First-principles data

CaRh₂Sn₇ (I4/mmm, #139) by MACE-MPA-0 (machine-learned potential) => formation energy -0.39 eV per atom
Cs₂SnCl₄I₂ (I4/mmm, #139) by DFT-PBEsol => mean electron effective mass 0.38 electron masses
Fe₆ZrGe₄ (R-3m, #166), spins parallel by DFT (LDA) => volume 12.4 Å³ per atom
AgMnS₂ (P6₃/mmc, #194) by DFT (LDA) => net magnetic moment 0.52 μB per atom
Mg2CdI6 (C2/m), at 2 GPa by r2SCAN+D3(BJ) (remark: doubtful) => hole mass (harmonic mean over directions) 0.869 m_e
YbMn₂Pb₂ (I4/mmm, #139) by MS-B86bl (remark: not the ground state; doubtful: it relaxed to a cell whose proportions differ from the given one's by over 8%) => volume 25.3 Å³ per atom
MnGeTe₄ (C2/m, #12) by MS0 => density of states within about 0.2 eV of the Fermi level 0.526 states/eV per atom, spin polarisation near the Fermi level 15.08 %, largest spin moment on one atom 3.339 μB
MnSnS₄ (P2/m, #10), spins alternating (010) planes by hybrid DFT (HSE06) => net magnetic moment 0.00 μB per atom